First-principles data

When Ag3In2BiO6 (space group C2/m) is calculated with r²SCAN (remark: doubtful: the cell and its end members may not have kept one structure), the alloy formation enthalpy from the R-3m parent compounds AgInO2 and AgBiO2 is -5.158 meV per atom.